Computed values

Q: What does ωB97M-V//ωB97X-D3(BJ) give for the gas-phase dissociative electron attachment e⁻ + mmp → CH3OCH2C(CH3)2⁻ (as loosely held pieces) + O (parent molecule: 1-methoxy-2-methyl-2-propoxyl radical) (remark: not checked against measurements)?
A: The thermochemical threshold energy at 0 K is 2.92 eV.

Task: estimate the BEEF-vdW on rev-vdW-DF2 geometries result for an ordered monolayer of the carboxylic acid C3H6O2 (R-COOH → RCOO* + ½ H2, R = ethyl) on clean W(110) (4.72 molecules per square nanometre, with 1 in the computational cell) (remark: this kind of calculation missed its lab check; such changes were mostly too negative).
Answer: change in work function on coating -2.03 eV

Task: estimate the transition-state theory on rev-vdW-DF2//r2SCAN+rVV10 result for the reaction [C4H7O]* + Ru(tmm)(CO)3 → [C4H7O]Ru(tmm)(CO)2* + CO (Ru(tmm)(CO)3 = tricarbonyl(trimethylenemethane)ruthenium) at a full inhibitor layer of butanal (bound by butanal → C4H7O* + ½ H2; 3.8 per nm²) on clean Ru(0001) (1.57 nm² surface unit cell, gas-phase pressure of 10 Pa) (remark: not checked against measurements; from a constrained structure, not a true saddle; with estimated vibrations).
Answer: log10 of the rate constant of the reaction from the adsorbed state in s⁻¹ (250 °C) -11.2

Q: What does HSE06 on r2SCAN geometries give for an In atom (bonded to 5 O at 2.07 to 2.28 Å) in amorphous In-Ga-Zn oxide (In:Ga:Zn = 10:1:1) (defect-free, quenched sample 2) (remark: such values missed their lab check, which had only other elements; a learned potential made the glass)?
A: The quadrupole coupling C_Q of ¹¹⁵In is 139 MHz.

Task: estimate the hybrid DFT (HSE06) result for oxygen interstitial (O_i) in low-density amorphous InGaZnO4, density 4.75 g/cc (at a site where it rests at charge 0 as a peroxide ion, with O bonded to Zn at 2.01 Å, In at 2.25 Å, and O bonded to Ga at 1.90 Å, In at 2.27 Å, Fermi level at the conduction band minimum, against ½O2) (remark: a learned potential made the glass; not checked against measurements, and a related check on crystals missed; one site in one model).
Answer: formation energy (charge 0) 0.68 eV and formation energy (charge -2) -1.30 eV

Q: What does LAK on r2SCAN geometries give for a Zn atom (bonded to 4 O; 2.50 Å from the defect) at an O vacancy holding two H (charge +2; as one H on metal and a hydroxyl; the missing O was bonded to 3 Ga; nearest metals Ga at 1.6 Å, Ga at 2.0 Å, Ga at 2.3 Å, Zn at 3.1 Å and Ga at 3.2 Å) in amorphous Ga-Zn oxide (Ga:Zn = 2:1) (remark: such values missed their lab check; a learned potential made the glass)?
A: The quadrupole coupling C_Q of ⁶⁷Zn is 33.1 MHz.

Task: estimate the hybrid DFT (HSE06) result for a barium substitutional on silicon in 3C-SiC (using elemental reference phases for the atomic chemical potentials) (remark: not checked against measurements).
Answer: formation energy with Fermi level in mid gap 9.66 eV, most stable charge with Fermi level in mid gap 1 e, formation energy with Fermi level at valence band top (charge +2) 7.76 eV, formation energy with Fermi level at valence band top (charge +1) 8.55 eV, formation energy with Fermi level at valence band top (charge 0) 9.80 eV and formation energy with Fermi level at valence band top (charge -1) 11.57 eV

Task: estimate the transition-state theory on HSE06-D3(BJ)//r2SCAN+rVV10 result for the reaction O-H* + Ru(dmpd)2 → O-Ru(dmpd)* + Hdmpd (Ru(dmpd)2 = bis(2,4-dimethylpentadienyl)ruthenium) at a full inhibitor layer of acetic acid (bound by AcOH + OH* → C2H3O2* + H2O; 0.7 per nm²) on methylated amorphous SiO2 with 2.8 Si-CH3/nm² and 1.4 OH/nm² (model of SiOCH) (1.45 nm² surface unit cell, gas-phase pressure of 10 Pa) (remark: not checked against measurements; a higher saddle may lie on the way; from a constrained structure, not a true saddle; one patch of a glass that a learned potential made; the slab may have a lower form; the true top may be higher; with estimated vibrations).
Answer: log10 of the net rate per site in s⁻¹, ignoring competing reactions (150 °C) -25.1, log10 of the net rate per site in s⁻¹, ignoring competing reactions (250 °C) -20.5 and log10 of the net rate per site in s⁻¹, ignoring competing reactions (350 °C) -17.3